- Zn2PBr (space group I-42d), V_Br (q = 0) defect, vs. pure elements, 32 atoms/cell: PET-OMat-S (machine-learned potential) ΔE_f 2.9 eV